Relaxed structures from a DFT study of the reaction Mo((CH3)3CN)2(N(CH3)2)2* → Mo((CH3)3CN)(N(CH3)2)2* + (CH3)3CN* on Si-terminated tetragonal MoSi2(112) precovered with 4.8 Cl per nm²

They can include metastable forms and reference structures, such as a clean host or a free molecule. Learned potentials proposed many of the starting structures, and made any amorphous part.

A slab (Cl8Mo32Si80), relaxed in rev-vdW-DF2 with the first 64 atoms held:
120
Lattice="12.8556 0 0 -0.0108 12.8556 0 0 0 27.5" pbc="T T F"
Si 0.033 0.033 6
Si 6.461 0.033 6
Si 3.244 3.247 6
Si 9.672 3.247 6
Si 0.028 6.461 6
Si 6.456 6.461 6
Si 3.239 9.675 6
Si 9.667 9.675 6
Si 4.03 0.817 6.673
Si 10.458 0.817 6.673
Si 0.814 4.031 6.673
Si 7.242 4.031 6.673
Si 4.025 7.245 6.673
Si 10.453 7.245 6.673
Si 0.808 10.459 6.673
Si 7.236 10.459 6.673
Mo 1.63 1.631 7.321
Mo 8.058 1.631 7.321
Mo 4.841 4.845 7.321
Mo 11.269 4.845 7.321
Mo 1.624 8.059 7.321
Mo 8.052 8.059 7.321
Mo 4.836 11.273 7.321
Mo 11.263 11.273 7.321
Si 5.657 2.445 7.968
Si 12.085 2.445 7.968
Si 2.44 5.659 7.968
Si 8.868 5.659 7.968
Si 5.652 8.873 7.968
Si 12.079 8.873 7.968
Si 2.435 12.087 7.968
Si 8.863 12.087 7.968
Si 0.015 0.015 8.641
Si 6.443 0.015 8.641
Si 3.226 3.229 8.641
Si 9.654 3.229 8.641
Si 0.01 6.443 8.641
Si 6.438 6.443 8.641
Si 3.221 9.657 8.641
Si 9.649 9.657 8.641
Mo 4.042 0.829 9.289
Mo 10.47 0.829 9.289
Mo 0.826 4.043 9.289
Mo 7.253 4.043 9.289
Mo 4.037 7.257 9.289
Mo 10.465 7.257 9.289
Mo 0.82 10.471 9.289
Mo 7.248 10.471 9.289
Si 1.642 1.643 9.937
Si 8.069 1.643 9.937
Si 4.853 4.857 9.937
Si 11.281 4.857 9.937
Si 1.636 8.071 9.937
Si 8.064 8.071 9.937
Si 4.847 11.285 9.937
Si 11.275 11.285 9.937
Si 5.639 2.427 10.609
Si 12.066 2.427 10.609
Si 2.422 5.641 10.609
Si 8.85 5.641 10.609
Si 5.633 8.855 10.609
Si 12.061 8.855 10.609
Si 2.417 12.069 10.609
Si 8.845 12.069 10.609
Mo 0.029 0.024 11.228
Mo 9.664 3.241 11.24
Mo 3.232 9.657 11.246
Mo 6.454 0.011 11.253
Mo 3.219 3.249 11.269
Mo 0.034 6.437 11.257
Mo 6.434 6.45 11.27
Mo 9.648 9.663 11.253
Si 4.021 0.804 11.846
Si 10.451 7.227 11.846
Si 3.977 7.273 11.824
Si 0.788 10.448 11.841
Si 0.804 4.03 11.871
Si 7.235 4.023 11.857
Si 7.247 10.471 11.851
Si 10.476 0.799 11.979
Si 8.067 1.609 12.702
Si 4.861 4.814 12.728
Si 8.07 8.068 12.701
Si 1.638 1.605 12.752
Si 11.29 4.829 12.758
Si 1.634 8.07 12.793
Si 4.834 11.285 12.752
Si 11.272 11.275 12.786
Mo 5.624 2.405 13.122
Mo 12.053 8.829 13.13
Mo 2.411 12.055 13.116
Mo 12.06 2.399 13.199
Mo 2.397 5.62 13.24
Mo 8.849 5.613 13.156
Mo 5.62 8.855 13.161
Mo 8.805 12.034 13.214
Si 6.438 0.056 13.836
Si 3.286 3.191 13.843
Si 9.691 3.211 13.803
Si 0.018 6.435 13.831
Si 9.694 9.637 13.843
Si 3.251 9.682 13.836
Si 0.043 12.82 13.818
Si 6.606 6.404 13.856
Si 4.368 6.936 14.217
Si 10.459 7.137 14.321
Si 7.194 10.372 14.309
Si 0.841 10.349 14.433
Si 4.014 0.703 14.451
Si 7.383 3.699 14.46
Si 0.893 3.762 14.483
Cl 9.687 0.085 15.478
Si 11.353 1.641 15.462
Cl 3.123 6.342 15.829
Cl 3.979 0.697 16.544
Cl 7.149 3.858 16.53
Cl 0.808 10.181 16.518
Cl 1.001 3.976 16.565
Cl 12.652 0.638 16.792
Cl 10.463 2.982 16.825
